transition-state theory on r²SCAN+rVV10 gives the reaction Ru(tmm)(CO)3 → C7H5O3Ru* + H* (by C-H scission; Ru(tmm)(CO)3 = tricarbonyl(trimethylenemethane)ruthenium) at a full inhibitor layer of aniline (bound by aniline → C6H6N* + ½ H2; 2.6 per nm²) on clean molybdenum (110) surface (cell footprint 1.54 nm², gas pressure set to 10 Pa) (remark: not checked against measurements; assumes that the H is carried off; the inhibitors move aside, over an unknown barrier; with estimated vibrations) a log10 of the net rate per site in s⁻¹ at 150 °C, ignoring competing reactions of -25.3, a log10 of the net rate per site in s⁻¹ at 250 °C, ignoring competing reactions of -21.1 and a log10 of the net rate per site in s⁻¹ at 350 °C, ignoring competing reactions of -18.2.
r²SCAN on r²SCAN+rVV10 geometries gives the reaction B-N + H2 → B-H + H-N of one molecule with one B-N bond in amorphous SiBCN with 8% H (modelled as Si28B24N54C8H10) (mean over 3 typical bonds) (remark: barely checked against measurements; the glass is a bond-switching model; this glass's gap and easiest reactions may be those of defects; probably about 0.2 eV too low, to judge by coupled cluster on molecules; at some sites the attacked bond doesn't fully break) a transition-state energy relative to the gas-phase molecule and pristine glass of 1.94 eV and an E_a (from the molecule's lowest state next to the bond) of 1.99 eV.
r²SCAN+rVV10 gives a gain peak (mostly the bend of OH bonded to Si) in the infrared difference spectrum (after less before, reacting groups only, field normal to the surface, 20 cm-1 line width) of the step O-H* + HfCp(NMe2)3 → O-Hf(C5H5)(NMe2)2* + HNMe2 on α-cristobalite SiO2(101) with 4.9 single silanols per nm² (1.6 nm² cell) (remark: such values missed their lab check in r2SCAN+rVV10; the product may have lower forms) a ν̃_harm of 1185 cm-1.
CCSD(T)//ωB97X-D3(BJ) gives gaseous Ni(NMe2) (name: (dimethylamido)nickel) (remark: not checked against measurements; spin-contaminated; a ground state's spin is unsure) an electron affinity (adiabatic) of 0.85 eV.